DFT results

Si0.5Ge0.5(100)-(2×1), with one H on each dimer atom, etch step (*Ge)(*GeH)(*Si)SiH + H(g) → (*Ge)(*GeH)SiH2 + *Si• (H• breaking the Si-Si back bond), at a site with one Si that starts bonded to H at 1.49, Si at 2.36, Ge at 2.40 and Ge at 2.45 Å, whose 2.36 Å bond breaks, 1.22 nm² cell
functional: r2SCAN+rVV10
remark: one random arrangement of the alloy
change in the cell's outward dipole (with the products adsorbed, from the surface before the step): -0.03 e Å

α-quartz SiO2(0001) with 9.7 geminal silanols per nm², etch step (*O)Si(OH)3 + HF(g) → *OH + SiF(OH)3(g) (HF breaking the last Si-O back bond; once the site has reacted with 1 H2O), 1.44 nm² cell
functional: r2SCAN+rVV10
change in the cell's outward dipole (after the step, with any gaseous product gone, from the surface before the step): -0.18 e Å

Ge(110) with a monolayer of H (one on each outermost Ge atom), etch step (*Ge)(*GeH)2GeF + HF(g) → (*Ge)(*GeH)GeF2 + *GeH2 (HF breaking the Ge-Ge chain bond), cell area 1.36 nm²
functional: r2SCAN+rVV10
change in the cell's outward dipole (at the transition state, from the surface before the step): -0.04 e Å
Hirshfeld charge of the reacting F atom (at the transition state): -0.14 e
Hirshfeld charge of the reacting H atom (at the transition state): 0.04 e
change in the cell's outward dipole (with the products adsorbed, from the surface before the step): -0.06 e Å

Si(100)-(2×1):H with one H per dimer atom, etch step (*Si)2(*SiH)Si(OH) + H2O(g) + NH3(g) → (*Si)(*SiH)Si(OH)2 + *SiH + NH3(g) (H2O breaking the Si-Si back bond, with NH3 as the proton's relay), cell area 1.18 nm²
functional: r2SCAN+rVV10
change in the cell's outward dipole (after the step, with any gaseous product gone, from the surface before the step): -0.05 e Å

NH2/NH-terminated a-Si3N4 (4.3 NH2 nm⁻², 4.3 NH nm⁻²), etch step (*N)2SiF2 + H2O(g) → (*N)SiF2(OH) + *NH (H2O breaking the Si-N back bond; once the site has reacted with 1 HF; the site also has a dative bond to *NH), at the Si that starts bonded to F at 1.64, F at 1.68, N at 1.86, N at 1.96 and N at 1.97 Å, whose 1.96 Å bond breaks, 1.16 nm² cell
functional: r2SCAN+rVV10
remark: its edge-sharing tetrahedra may be unusually reactive; one patch of a glass that a learned potential made; one site of one small amorphous model; other bonds change too; the surface is metastable, as it has a lower form
change in the cell's outward dipole (with the products adsorbed, from the surface before the step): 0.25 e Å